First-principles data

1. monoclinic RbPBr6 in C2/m, monoclinic: DFT-HSE06 shortest Br–neighbor distance in the first coordination shell 2.327 Å, distance from Br to its farthest first-shell neighbor 2.359 Å
2. cubic Co4NbSc in F-43m, cubic, (110) plane strained biaxially by +1%: DFT-r2SCAN N(E) within ~0.2 eV of EF 1.260 states/eV per atom, strain-induced change in total energy 3.007 meV per atom, ⟨σ∥⟩ (tension positive) 3.677 GPa
3. tetragonal VHfTi2Ge2 in P-4m2, tetragonal: DFT-HSE06 computed bandgap energy 0.0 eV
4. monoclinic Hg3SSe2 in Cc, monoclinic: DFT-r2SCAN atomic volume 28 Å3/atom
5. hexagonal BiTiSe2 in P-6m2, hexagonal: TM (remark: doubtful) N(E) within ~0.2 eV of EF 0.531 states/eV per atom
6. rhombohedral NiCaF6 in R-3, rhombohedral, +3% axial strain in the [1-100] direction: DD-r2SCANH computed minimum vertical band gap 6.769 eV
7. tetragonal ordered Mo0.25W0.75O3 in P4, tetragonal: MACE-MPA-0 (machine-learned potential) (remark: doubtful: the cell and its end members may not have kept one structure) E_mix (ref. WO3 and MoO3, both P4/ncc) 4.443 meV per atom
8. orthorhombic CoZr3 in Cmcm, orthorhombic, +0.75% [010]/[001] shear strain: DFT (LDA) computed bandgap energy 0.0 eV
9. monoclinic La6As2SbBi3 in C2/m, monoclinic, under 1.5 GPa: DFT-r2SCAN (remark: without LO-TO splitting) highest phonon wavenumber at q = 0 (without LO–TO splitting) 154 cm^-1
10. monoclinic YP5 (yttrium pentaphosphide) in P2_1/m, monoclinic: DFT-PBEsol lowest zone-centre optic mode frequency (negative when imaginary) 105.1 cm^-1
11. tetragonal ordered IrGa0.75Al0.25 in P4/mmm, tetragonal: DFT-PBEsol N(E) within ~0.2 eV of EF 0.355 states/eV per atom
12. rhombohedral InPd3 in R-3m, rhombohedral: DFT-HSE06 N(E) within ~0.4 eV of EF 0.542 states/eV per atom, maximum phonon frequency at Γ (simulation cell) 192.4 cm^-1